DFT results

Sr2La2O5 in Cmce | DFT (r2SCAN) | average volume per atom: 15.9 Å3/atom